DFT results

Within DFT-HSE06, IrCo (Pm-3m) (at the lattice parameters of IrAl) is found to have a bulk modulus B0 of 259 GPa.
Within MACE-MPA-0 (machine-learned potential), Ba3EuTi4O10 (I4/mmm) is found to have a bulk modulus B0 of 116 GPa.
Within SevenNet-l3i5 (machine-learned potential), Ta2Au2C (R-3m) is found to have a bulk modulus B0 of 198 GPa.
Within DFT-HSE06, Pt5PbGe (P4/mmm) is found to have a bulk modulus B0 of 199 GPa.